compound & symmetry & system & method & remark & result \\
\hline
AuBiOTe & P4/nmm, tetragonal & - & MACE-MPA-0 (machine-learned potential) & - & single-crystal elastic constant C44 18.93 GPa; ν_H 0.348; longitudinal sound velocity v_l (polycrystalline) 3.080 km/s; polycrystalline transverse sound velocity 1.487 km/s; Debye temperature Θ_D from the average sound velocity 178.6 K \\
rubidium potassium platinum carbide (RbKPtC2) & P3m1, trigonal & - & TM & - & calculated direct gap E_g,dir 0.984 eV \\
magnesium cadmium mercury telluride (MgCd2HgTe4) & P3m1, trigonal & - & r2SCAN & - & lowest optical phonon frequency at Γ (imaginary shown as negative) 20.32 cm^-1; κ_l,avg (300 K) 2.120 W m⁻¹ K⁻¹; κ_L perpendicular to c at 300 K 2.413 W m⁻¹ K⁻¹; average lattice thermal conductivity of the isotopically pure crystal at 300 K 2.152 W m⁻¹ K⁻¹ \\
intermetallic V6IrAu & Pm-3, cubic & - & r2SCAN & - & electronic density of states near the Fermi level (within about 0.2 eV) 1.095 states/eV per atom \\
barium thallium tantalum oxide (Ba2TlTaO6) & Fm-3m, cubic & -0.8% uniaxial strain parallel to [001] & PBEsol & - & average volume per atom 14.7 Å³/atom \\
sodium lanthanum hafnium oxide (NaLaHf2O6) & R3, rhombohedral & - & HSE06 & - & single-crystal elastic constant C33 197.4 GPa; single-crystal elastic constant C44 75.98 GPa; ν_H 0.276; longitudinal sound velocity v_l (polycrystalline) 5.760 km/s; polycrystalline transverse sound velocity 3.203 km/s; Debye temperature Θ_D from the average sound velocity 447.8 K \\
manganese platinum nitride (Mn3PtN) & P-4m2, tetragonal & - & HSE06 & - & calculated band gap 0.00 eV \\
ScIr2Ga & Fm-3m & - & PET-OMat-S (machine-learned potential) & without LO-TO splitting & maximum zone-center phonon frequency (no LO-TO splitting) 275 cm^-1 \\
sodium rhodium fluoride (NaRhF6) & R-3, rhombohedral & under biaxial strain of -1.6% in the (0001) plane & AM05 & - & average volume per atom 14.5 Å³/atom \\
intermetallic TaAgNiCu & I-4m2, tetragonal & - & MACE-MPA-0 (machine-learned potential) & - & bulk modulus K 170 GPa \\
NbSnS2Se2 & P-3m1 & - & optB88-vdW & doubtful: it includes the strain energy of another functional's geometry & E_form -0.62 eV/atom \\
Cd2InPN4 & Pmn21, orthorhombic & - & EV93 & - & m_e* 0.20 m_e \\
Ca2BiInS5 & Cmc21 & - & r2SCAN & - & E_form -1.37 eV/atom \\
zirconium indium nitride (Zr2InN) & R3m, rhombohedral & - & r2SCAN & - & ρ_ph(300 K) in the ab plane 25.47 uOhm cm; phonon-induced electrical resistivity in the c direction at 300 K 63.53 uOhm cm; electron-phonon coupling strength λ 0.391; electron MFP at 300 K 5.816 nm \\
Y2Sc2CAs2 & I4/mmm, tetragonal & at the lattice parameters of Y2Sc2CSb2 & LDA & - & electronic density of states near the Fermi level (within about 0.2 eV) 0.927 states/eV per atom \\
Cd3HgS2Te2 & P3m1, trigonal & +1% uniaxial strain parallel to [0001] & AM05 & - & average volume per atom 30.0 Å³/atom \\